According to rev-vdW-DF2, CH3CH(ads) → CH2CH(ads) + H(ads) on Al-terminated D023-ZrAl3(110) (remark: not checked against measurements) has a reaction energy for separately adsorbed reactants and products of 0.49 eV.

At the optB88-vdW//rev-vdW-DF2 level, the reaction Ir(C2H4)(Cp)* → Ir(C2H4)* + (Cp)* on Ir(100) (remark: this method puts whole depositions too far uphill; an adsorbate's ring lies on the surface, and has nearly left its metal) shows a reaction energy for separately adsorbed reactants and products of -0.72 eV.

At the RPBE//rev-vdW-DF2 level, the reaction cyclo[CH(CH2CH3)CH2CH2CH2CH2]* → cyclo[C(CH2CH3)CH2CH2CH2CH2]* + H* on Rh(100) (remark: not checked against measurements) shows a reaction energy for separately adsorbed reactants and products of 0.49 eV.

At the RPBE//rev-vdW-DF2 level, the reaction CH3CCHC* → CH2CCHC* + H* on Al/Cu-terminated θ-CuAl2(101) (remark: not checked against measurements) shows a reaction energy for separately adsorbed reactants and products of 0.85 eV.